crystal & system & functional & remark & result \\
\hline
hydroxylated anatase TiO₂(001) at a terminal OH coverage of 4.7 nm⁻² & C atom (in C5H9N2, which has no bond to the surface; bonded to H, C and N; one of 2 alike) of reacted 1,3-dimethylimidazol-2-ylidene (turned into C5H9N2 (with H from the slab, with no bond to the surface)), coverage 0.78 × 10¹⁴ cm⁻² & HSE06 ΔSCF on r²SCAN+rVV10 geometries & the real surface's full reconstruction is left out; other products may be lower & C 1s BE (vs. E_vac of the adsorbate-free surface, one-point calibration to experiment) 292.53 eV \\
Co(0001) (clean surface) & C atom (bonded to 2 H, O and C) of intact adsorbed BuOH, coverage 1.19 × 10¹⁴ cm⁻² & RPBE ΔSCF on r²SCAN+rVV10 geometries & its lab check passed, but had no case like this & C 1s BE (vs. E_F, one-point calibration to experiment) 286.43 eV \\
bare Mo(110) & C atom (bonded to 2 H, N and C; C-N 1.46 Å, C-C 1.53 Å; one of 2 alike) of intact adsorbed Hf(NEt2)4, coverage 0.65 per nm² & r²SCAN ΔSCF on r²SCAN+rVV10 geometries & its lab check passed, but had no case like this; the hole is probably overscreened in this small cell; a charge-transfer final state, so the main line may lie higher & C 1s BE (vs. E_F, one-point calibration to experiment) 286.17 eV \\
clean Si-Co-Si trilayer-terminated CoSi₂(111) & C atom (in a molecule with no bond to the surface; bonded to 2 H, C and Ga; one of 3 alike) of intact adsorbed GaEt3, coverage 0.91 × 10¹⁴ cm⁻² & RPBE ΔSCF on r²SCAN+rVV10 geometries & its lab check passed, but had no case like this; at best metastable, as a reacted form is lower; a charge-transfer final state, so the main line may lie higher & C 1s BE (vs. E_F, one-point calibration to experiment) 282.34 eV \\
hydroxylated wurtzite ZnO(0001), with 5.6 bridging OH per nm² & C atom (bonded to 3 H and C; one of 2 alike) of intact adsorbed iPrOH, coverage 0.92 per nm² & r²SCAN ΔSCF on r²SCAN+rVV10 geometries & the slab has an unscreened polarization field; the slab's own field lowers the top's lines by roughly 0.2 eV against the substrate's; at best metastable, as a reacted form is lower; a bond of the surface opens & C 1s BE (vs. E_vac of the adsorbate-free surface, one-point calibration to experiment) 288.82 eV \\
α-cristobalite SiO₂ (101) with silanol number α_OH = 4.9 nm⁻² (single silanols) & C atom (in C6H17N3Zr; bonded to 3 H and N; one of 5 alike) of the adsorbed product of the step O-Zr(NMe2)3* + O → O-Zr(NMe2)2(NMeCH2)* + OH (earlier: Zr(NMe2)4 binds at O-H and loses NMe2 as HNMe2), coverage 0.61 × 10¹⁴ cm⁻² & HSE06 ΔSCF on r²SCAN+rVV10 geometries & its lab check passed, but had no case like this; the product may have lower forms & C 1s BE (vs. E_vac of the adsorbate-free surface, one-point calibration to experiment) 290.73 eV \\
hydroxylated α-Al2O3(0001), with 15.3 bridging OH per nm² & C atom (in a molecule with no bond to the surface; bonded to H, 2 C and Zr; one of 5 alike) of intact adsorbed ZrCp(NMe2)3, coverage 0.73 per nm² & r²SCAN ΔSCF on r²SCAN+rVV10 geometries & its lab check passed, but had no case like this & C 1s BE (vs. E_vac of the adsorbate-free surface, one-point calibration to experiment) 288.86 eV \\
hydroxylated monoclinic HfO2(001), with 7.6 bridging OH per nm² & C atom (bonded to H, N and C; one of 2 alike) of intact adsorbed pyridine, coverage 0.95 per nm² & HSE06 ΔSCF on r²SCAN+rVV10 geometries & its lab check passed, but had no case like this & C 1s BE (vs. E_vac of the adsorbate-free surface, one-point calibration to experiment) 291.20 eV \\
clean Si(100)-p(2×2) surface with asymmetric dimers & C atom (bonded to 3 H and C; one of 4 alike) of intact adsorbed Zr(NEtMe)4, coverage 0.42 × 10¹⁴ cm⁻² & PBEsol ΔSCF on r²SCAN+rVV10 geometries & its lab check passed, but had no case like this; partly dissociated, with a bond stretched by over 18% & C 1s BE (vs. E_vac of the adsorbate-free surface, one-point calibration to experiment) 290.27 eV \\
clean Ge(100)-p(2×2) surface with asymmetric dimers & C atom (bonded to H and 2 C, and to Ge of the surface; one of 2 alike) of intact adsorbed benzene, coverage 0.78 × 10¹⁴ cm⁻² & PBEsol ΔSCF on r²SCAN+rVV10 geometries & - & C 1s BE (vs. E_vac of the adsorbate-free surface, one-point calibration to experiment) 289.08 eV \\
β-Si₃N₄(0001) slab with 6.0 F and 6.0 NH per nm² on its surface & C atom (bonded to 3 H and C; 1.6 Å above the adsorbate-free surface's top heavy atom) of intact adsorbed AlEt3, coverage 0.67 × 10¹⁴ cm⁻² & PBEsol ΔSCF on r²SCAN+rVV10 geometries & its lab check passed, but had no case like this; at best metastable, as a reacted form is lower & C 1s BE (vs. E_vac of the adsorbate-free surface, one-point calibration to experiment) 289.37 eV \\
Cu(111) (clean surface) & C atom (bonded to 4 C; one of 2 alike) of intact adsorbed 2,2,6,6-tetramethyl-3,5-heptanedione (enol), coverage 0.67 × 10¹⁴ cm⁻² & PBEsol ΔSCF on r²SCAN+rVV10 geometries & its lab check passed, but had no case like this & C 1s BE (vs. E_F, one-point calibration to experiment) 285.47 eV \\